Computed values

Task: estimate the PBEsol result for the neutral gallium vacancy (14-fold site) in trigonal YGa₃Al₂ in P3̄m1, no. 164 (36-atom simulation cell, with respect to the elemental phases) (remark: doubtful).
Answer: defect formation energy 1.15 eV

Q: What does MACE-MPA-0 (machine-learned potential) give for a neutral O vacancy (next to 1 Nb and 1 Ti) in Ba2TiNbO6 in P4/mmm (30-atom cell, from the pure elements)?
A: The defect formation energy is 5.88 eV.

Task: estimate the r²SCAN+D4 result for neutral antisite boron on the sulfur sublattice (site 2 of 4) in monoclinic CaB₂S₄ in Cc, no. 9 (42-atom simulation cell, with respect to the elemental phases) (remark: doubtful: it includes the strain energy of another functional's geometry).
Answer: defect formation energy 3.39 eV

Q: What does r2SCAN give for the neutral bismuth vacancy (site 2 of 2) in monoclinic LiAgBi₂Se₄ in P2/m, no. 10 (32-atom simulation cell, with respect to the elemental phases)?
A: The defect formation energy is 2.63 eV.

Task: estimate the PBEsol result for the neutral nickel vacancy (site 4 of 7) in orthorhombic CoPdNi₁₄ in Amm2, no. 38 (48-atom simulation cell, with respect to the elemental phases).
Answer: defect formation energy 1.50 eV

Q: What does r²SCAN+rVV10 give for neutral copper at an interstitial site in rhombohedral BaMnS₂O₈ in R3̄, no. 148 (36-atom simulation cell, with respect to the elemental phases) (remark: doubtful: it includes the strain energy of another functional's geometry)?
A: The defect formation energy is 4.42 eV.

Task: estimate the r2SCAN result for a neutral V-on-Ga antisite (site 1 of 2) in V12Ga3Sn in Pmmm (32-atom cell, from the pure elements).
Answer: defect formation energy 0.49 eV

Task: estimate the HSE06 result for neutral oxygen at an interstitial site in hexagonal BaHSI in P6₃mc, no. 186 (32-atom simulation cell, with respect to the elemental phases).
Answer: defect formation energy -0.90 eV

Q: What does LDA give for the neutral gallium vacancy (next to 2 Ga and 4 Zn) in rhombohedral Zn₃Ga₅ in R3̄m, no. 166 (gallium-rich, 32 atoms/cell) (remark: doubtful: it includes the strain energy of another functional's geometry)?
A: The defect formation energy is 0.20 eV.

Q: What does BEEF-vdW give for neutral antisite aluminum on the platinum sublattice (site 1 of 2) in monoclinic Pt₃Cu₂Al₁₀ in C2/m, no. 12 (45-atom simulation cell, with respect to the elemental phases) (remark: doubtful: it includes the strain energy of another functional's geometry)?
A: The defect formation energy is 2.76 eV.

Task: estimate the r2SCAN result for the neutral zirconium vacancy (next to 2 C and 4 N) in orthorhombic ZrNbCN in Pmm2, no. 25 (32-atom simulation cell, with respect to the elemental phases).
Answer: defect formation energy 4.02 eV

Q: What does HSE06 give for the neutral oxygen vacancy (next to 3 Ga) in trigonal ZnGa₂GeO₆ in P3̄m1, no. 164 (40-atom simulation cell, with respect to the elemental phases) (remark: doubtful: it includes the strain energy of another functional's geometry)?
A: The defect formation energy is 4.42 eV.